{"formula": "(0001) slab of AlN in the wurtzite structure between the SrO faces of shorted SrMoO3(001) electrodes", "case": "8 cation planes thick, cubic perovskite SrMoO3 strained to fit the film, single domain, at the interface that the polarization points away from", "xc": "r²SCAN+rVV10", "remark": "not checked against measurements; an electrode reconstructed; an interface reacted", "number of contacts per unit area between film N and electrode Mo atoms [per nm²]": 1.3, "minimum d(N–Mo) across the interface (film N, electrode Mo) [Å]": 1.73, "average length of interfacial contacts between N atoms of the film and Mo atoms of the electrode [Å]": 1.73, "number of contacts per unit area between film Al and electrode O atoms [per nm²]": 4.0, "minimum d(Al–O) across the interface (film Al, electrode O) [Å]": 1.88, "average length of interfacial contacts between Al atoms of the film and O atoms of the electrode [Å]": 1.88}
{"formula": "gas-phase reaction Co(iPr-amd)2 → Co(iPr-amd)(CH3) + CH3CH(CH3)NCNCH(CH3)CH3", "case": "iPr-amd: N,N'-diisopropylacetamidinate", "xc": "PBE0-D3(BJ)", "remark": "a bond opens before this saddle, over an unknown barrier", "modulus of the imaginary harmonic frequency of the transition structure [cm⁻¹]": 404, "r‡(C–C), breaking bond [Å]": 2.218, "Co–N distance in the transition state, breaking bond [Å]": 3.621, "Co-C bond length in the transition state (forming bond) [Å]": 2.128}
{"formula": "wurtzite AlN with La on 16.7% of the cation sites", "case": "(0001) film at -2% biaxial strain, one quasi-random Al40La8N48 cell", "xc": "r²SCAN+rVV10", "remark": "this method missed its lab check", "ε_∞ perpendicular to c": 5.13, "optical dielectric constant along the c-axis": 5.30}
{"formula": "gas-phase reaction Mg(EtCp)2 + NH3 → Mg(EtCp)(NH2) + EtCpH", "xc": "ωB97M(2)//PBE0-D3(BJ)", "remark": "not checked against measurements", "enthalpy change of the reaction at 298 K [kJ/mol]": 95.4}
{"formula": "a-InGaZnO4 at a low density of 5.24 g/cm³", "case": "O atom (bonded to 2 In and 1 Ga; 3.74 Å from the defect) at interstitial H (charge -1; as a hydroxyl; nearest metals Ga at 2.5 Å, In at 2.6 Å, Zn at 2.8 Å, In at 3.0 Å and In at 3.1 Å)", "xc": "HSE06 on r²SCAN geometries", "remark": "such values missed their lab check; a learned potential made the glass; metals trap two of the electrons, and in HSE06 such forms are almost never as stable as charge +1", "C_Q(¹⁷O) [MHz]": 4.51}
{"formula": "amorphous 1:1:4 indium-gallium-zinc oxide", "case": "O atom (bonded to 4 Zn; 3.25 Å from the defect) at an O vacancy (charge +2; the missing O was bonded to 1 Ga and 3 Zn; nearest metals Zn at 1.8 Å, Zn at 2.3 Å, Zn at 2.3 Å, Ga at 2.3 Å and Ga at 3.2 Å)", "xc": "HSE06 on r²SCAN geometries", "remark": "such values missed their lab check; a learned potential made the glass; includes a lasting rearrangement of the glass", "C_Q(¹⁷O) [MHz]": -1.92}
{"formula": "otherwise H-terminated Si(110)", "case": "band of the scissor of SiH2 bonded to Cl and Ge (one mode per cell) at the reacting site after the step SiH2Cl2(g) → SiH2Cl* + Cl* (at two bonded surface atoms (bare Ge and bare Ge)), 1.3 nm² cell", "xc": "GGA-PBEsol", "remark": "the product may have lower forms", "harmonic vibrational wavenumber ν̃ [cm⁻¹]": 865}
{"formula": "cubic Ag2MgZn", "sg": "No. 225", "xc": "r²SCAN", "remark": "not checked against measurements", "Mg s-orbital share of the PDOS at E_F [%]": 8, "Mg-p fraction of the projected DOS at the Fermi energy [%]": 10, "Ag s-orbital share of the PDOS at E_F [%]": 20, "Ag-p fraction of the projected DOS at the Fermi energy [%]": 27, "Ag-d fraction of the projected DOS at the Fermi energy [%]": 7, "Zn s-orbital share of the PDOS at E_F [%]": 9}
{"formula": "otherwise H-covered Si(001)-2×1", "case": "reaction AsH2C(CH3)3(g) → AsHC(CH3)3* + H* (dissociative adsorption) at the two atoms of one dimer (bare Ge and bare Ge), 2.36 nm² cell", "xc": "ωB97M-V//r²SCAN+rVV10", "remark": "r2SCAN+rVV10 missed its lab check on barriers", "activation energy with respect to the adsorbed reactant [eV]": 0.95, "apparent activation energy (TS relative to the separated reactants) [eV]": -0.39, "ΔE‡_rev [eV]": 1.92}
{"formula": "C54 TiSi2", "sg": "Fddd", "case": "Pd migration by the vacancy mechanism, path: the lowest for long-range travel, on Ti's site, paired with a vacancy of Ti", "xc": "r²SCAN", "remark": "a rival form or path lies close; not checked against measurements", "volume of migration, defined as +∂E_m/∂p [Å³]": 9.2, "strain derivative of the migration barrier for biaxial strain in the (001) plane (tensile positive) [meV/%]": -139, "strain derivative of the migration barrier for uniaxial stress along [100] (tensile strain positive) [meV/%]": -78}
{"formula": "RuO4 adsorbed on Mo(110), with half a layer of O in threefold hollows (2×1)", "case": "coverage 0.89 per nm², reacted: split into RuO3 (on Mo) and O (on Mo), 1 Ru-O bond opened", "xc": "r²SCAN+rVV10", "remark": "not checked against measurements; other products may be lower", "reactive adsorption energy from the gas (negative if exothermic) [eV]": -6.89}
{"formula": "quartz (O2Si)", "sg": "No. 154", "case": "C_Si–Sn_Si pair, charge +1, C1 symmetry, local vibrational mode: the highest of 2", "xc": "r²SCAN", "fraction of the mode's kinetic energy localized on the defect's C atom": 0.69, "modal KE fraction (O neighbour, 1.27 Å from defect C)": 0.17, "modal KE fraction (O neighbour, 1.28 Å from defect C)": 0.10, "angle of the mode eigenvector to the crystallographic c axis at the defect's carbon atom [degrees]": 61}
{"formula": "the aqueous conversion of [Hg(CH3N5)(OH)(H2O)2]⁺ (distorted seesaw, singlet, ligand bound by 1 ring N, protonated at ring N) to [Hg(CH3N5)(OH)]⁺ (linear, singlet, ligand bound by 1 ring N, protonated at ring N)", "case": "balanced by liquid water; ligand, in any protonation state: 5-aminotetrazolate", "xc": "LC-ωPBE-D3(BJ)/SMD//B3LYP-D4 with no outer waters", "remark": "not checked against measurements", "ΔG°(25 °C) [kJ/mol]": -13.3}
{"formula": "adlayer of EtCp on Rh(211)", "case": "1.78 nm² cell", "xc": "RPBE//rev-vdW-DF2", "remark": "not checked against measurements", "integral formation energy per adsorbate at 0.6 nm⁻², CH4(g)/H2(g) references [eV]": 6.87, "integral formation energy per adsorbate at 1.1 nm⁻², CH4(g)/H2(g) references [eV]": 6.91, "integral formation energy per adsorbate at 1.7 nm⁻², CH4(g)/H2(g) references [eV]": 7.09, "integral formation energy per adsorbate at 2.2 nm⁻², CH4(g)/H2(g) references [eV]": 7.16, "integral formation energy per adsorbate at 2.8 nm⁻², CH4(g)/H2(g) references [eV]": 7.70, "integral formation energy per adsorbate at 3.4 nm⁻², CH4(g)/H2(g) references [eV]": 8.19}
{"formula": "cyclo[C(CH(CH3)2)CH2CH2CH(CH3)CH2CH2]* on Ru(10-15)", "xc": "rev-vdW-DF2", "net QTAIM charge on the adsorbate [e]": -0.12, "work function change upon adsorption at one adsorbate per 1.69 nm² [eV]": -0.66, "top harmonic vibrational frequency of the adsorbed species [cm⁻¹]": 3005}
{"formula": "4-cation-layer rutile (P42/mnm) TiO2(110) slab in vacuum", "case": "at -2% biaxial strain, bare", "xc": "r²SCAN+rVV10", "remark": "not checked against measurements", "mean d(M–O_2c) at the surface [Å]": 1.81, "average q_Bader of surface O bound to 2 cations [e]": -1.02, "mean d(M–O_3c) at the surface [Å]": 1.94, "average q_Bader of surface O bound to 3 cations [e]": -1.20}
{"formula": "gas-phase protolysis Ru(C2H5)Cp(CO)2 + HI → Ru(C2H5)I(CO)2 + CpH", "xc": "ωB97X-D3(BJ)", "ΔS of reaction at 1 bar and 298 K [J/(mol K)]": 38.8, "ZPE contribution to the enthalpy of reaction [kJ/mol]": 7.4}
{"formula": "reaction Mo((CH3)3CN)2(N(CH3)2)2(NH3)* → Mo((CH3)3CN)2(N(CH3)2)(NH3)* + N(CH3)2* on Mo/N-terminated β-Mo2N(001)", "xc": "r²SCAN+rVV10//rev-vdW-DF2", "remark": "the same calculation in rev-vdW-DF2 missed its lab check; the program warned about an electronic state", "activation energy from the adsorbed reactant [eV]": 0.85}
{"formula": "Si2ON2", "sg": "Cmc21", "case": "Re on Si's site", "xc": "HSE06", "nearest-neighbour distance d_NN of Re (neighbour: O), charge +2 [Å]": 1.78, "off-center displacement of Re (charge state +2) [Å]": 0.09, "nearest-neighbour distance d_NN of Re (neighbour: O), charge +1 [Å]": 1.81, "off-center displacement of Re (charge state +1) [Å]": 0.18, "nearest-neighbour distance d_NN of Re (neighbour: O), charge 0 [Å]": 1.82, "off-center displacement of Re (charge state 0) [Å]": 0.27}
{"formula": "aqueous cleavage of the Si-O bond of Si(CH3)3-OSi(OH)3 (a cluster model of a silylated oxide or low-k film) by HF", "case": "3 further explicit waters, etchant at 1 mol/L, associative path", "xc": "ωB97M-V/C-PCM//B3LYP-D4", "remark": "this method missed its lab check", "effective activation Gibbs energy at 25 °C (maximum rise above the lowest preceding minimum, reactants included) [kJ/mol]": 130.1, "base-10 logarithm of the per-bond Eyring rate in s⁻¹ at 25 °C and an etchant concentration of 1 mol L⁻¹": -10.0}
{"formula": "orthorhombic HfSi2", "sg": "No. 63", "case": "point defect Hf_i, in an open site, not as a dumbbell, lowest such form found", "xc": "r²SCAN + dilute-defect thermodynamics with r²SCAN vibrations", "remark": "not checked against measurements", "log10 c_eq (per lattice site) at 400 °C, stoichiometric composition": -43.5, "log₁₀ of the thermal-equilibrium defect concentration per lattice site at 400 °C for an 0.2 at.% Hf excess": -37.6, "log₁₀ of the thermal-equilibrium defect concentration per lattice site at 400 °C for an 0.2 at.% Si excess": -46.5}
{"formula": "monoclinic HfO2", "case": "Ti_Hf–V_O pair, charge -1, spin 1/2, on the O site with 3 Hf at a mean 2.08 Å, about C1 symmetry, nucleus: O with 3 Hf at 2.10 to 2.18 Å and 1 Ti at 2.41 Å, 2.41 Å from the atom with the most spin", "xc": "r²SCAN on HSE06 geometries", "remark": "in a test radical the isotropic part was over 25% off the all-electron value", "isotropic part of the ¹⁷O hyperfine tensor [MHz]": -6.97, "A_dip(¹⁷O) (A∥ = A_iso + 2A_dip) [MHz]": -0.80}
{"formula": "ZB InP", "case": "Li_i diffusion, path: the lowest for long-range travel, charge +1", "xc": "r²SCAN", "remark": "this method missed its lab check", "lowest principal component of the activation elastic dipole tensor, transition state minus the orientation average of the ground state (positive if the crystal expands) [eV]": -0.6, "intermediate principal component of the activation elastic dipole, saddle point minus orientation-averaged ground state (positive if it expands the crystal) [eV]": 1.2, "largest principal value of the saddle-point elastic dipole tensor relative to the orientationally averaged ground-state dipole tensor (positive for lattice expansion) [eV]": 1.2}
{"formula": "unsupported (101) nanosheet comprising 6 cationic layers of t-ZrO2 (P42/nmc)", "case": "indexed on a 3.6 × 3.6 × 5.2 Å cell, bare, doped with 1 Al for Zr and 1 interstitial H per 45 Å² cell, dopants in the second cation layer", "xc": "r²SCAN+rVV10", "remark": "not checked against measurements", "⟨ECoN⟩ of Al": 4.6, "average Al–ligand distance in the first coordination shell [Å]": 1.852, "mean Al Bader charge [e]": 2.50, "minimum separation d_min between aluminum and hydrogen atoms [Å]": 2.16, "average change in bond vectors far from the dopants [Å]": 0.03}
{"formula": "amorphous 4:1:1 indium-gallium-zinc oxide", "case": "O atom (bonded to 1 In, 1 Ga and 1 Zn; 3.79 Å from the defect) at an O vacancy holding one H (charge +1; as H on metal; the missing O was bonded to 4 In; nearest metals In at 2.0 Å, In at 2.1 Å, In at 2.2 Å, In at 2.8 Å and In at 3.7 Å)", "xc": "r²SCAN", "remark": "such values missed their lab check; a learned potential made the glass", "C_Q(¹⁷O) [MHz]": 4.48, "asymmetry parameter η of the electric field gradient tensor": 0.46}
{"formula": "the gas-phase dissociative electron attachment e⁻ + EtSH → CH3CH2S⁻ + H", "case": "parent molecule: ethanethiol", "xc": "r²SCAN-D4//ωB97X-D3(BJ)", "remark": "not checked against measurements", "thermochemical threshold E_th(0 K) [eV]": 1.76}
{"formula": "hydroxylated monoclinic ZrO2(-111), with 4.5 bridging OH per nm²", "case": "reaction [C4H9S]* + Ru(EtCp)2 → EtCp* + [C4H9S]Ru(EtCp)* (Ru(EtCp)2 = bis(ethylcyclopentadienyl)ruthenium) at a full inhibitor layer of butanethiol (bound by BuSH + OH* → C4H9S* + H2O; 3.0 per nm²), less one molecule per cell,, 1.33 nm² cell", "xc": "HSE06-D3(BJ)//r²SCAN+rVV10", "remark": "not checked against measurements; from a constrained structure, not a true saddle", "apparent barrier (transition state vs. separated reactants) [eV]": 0.95, "energy barrier with respect to the adsorbed state [eV]": 2.26}
{"formula": "gaseous Ta(OMe)2⁻", "case": "triplet, anion of: dimethoxotantalum", "xc": "ωB97X-D3(BJ)", "remark": "a ground state's spin is unsure", "E_ZPE [eV]": 2.225}
{"formula": "TaN", "sg": "Fm-3m", "case": "in shear on (111) along [11-2], other stresses relaxed", "xc": "GGA-PBEsol", "remark": "in r2SCAN the structure is unstable, or nearly so, even before it's strained", "shear stress (true) at 1.4% applied shear strain [GPa]": 1.76, "shear stress (true) at 3.5% applied shear strain [GPa]": 4.56, "shear stress (true) at 7% applied shear strain [GPa]": 8.43, "shear stress (true) at 8.8% applied shear strain [GPa]": 10.3, "shear stress (true) at 9.6% applied shear strain [GPa]": 10.7, "shear stress (true) at 10.5% applied shear strain [GPa]": 10.5}
{"formula": "the gas-phase reaction GaMe2(OEt) → GaHMe2 + MeCHO", "xc": "PBE0-D3(BJ)", "remark": "not checked against measurements", "enthalpy change of the reaction at 298 K [kJ/mol]": 135.8, "reaction entropy ΔS_r (298 K, 1 bar) [J/(mol K)]": 163}
{"formula": "the reaction CHCHCHCHCHCHCCH* + O* → CHCHCHCHCHCHCC* + OH* on Cu(111)", "xc": "r²SCAN+rVV10//rev-vdW-DF2", "remark": "the same calculation in rev-vdW-DF2 missed its lab check; close to its periodic image, so may depend on the cell's size", "E_a relative to separately adsorbed reactants [eV]": 0.86}
{"formula": "amorphous Si3N4 with 4.3 NH2 and 4.3 NH per nm²", "case": "reaction N-H* + Hf(MeCp)2Me2 → N-Hf(MeCp)2Me* + CH4 (Hf(MeCp)2Me2 = dimethylbis(methylcyclopentadienyl)hafnium) at a full inhibitor layer of acetylacetone (enol) (bound by Hacac + NH2* → C5H7O2* + NH3; 3.4 per nm²), less one molecule per cell,, 1.16 nm² cell, gas at 10 Pa", "xc": "transition-state theory on HSE06-D3(BJ)//r²SCAN+rVV10", "remark": "not checked against measurements; a spectator ligand has slipped on or left its metal; its edge-sharing tetrahedra may be unusually reactive; one patch of a glass that a learned potential made; the slab has a lower form; with estimated vibrations", "log10 of the net rate per site in s⁻¹ at 150 °C, ignoring competing reactions": -24.7, "log10 of the net rate per site in s⁻¹ at 250 °C, ignoring competing reactions": -20.6, "log10 of the net rate per site in s⁻¹ at 350 °C, ignoring competing reactions": -17.8}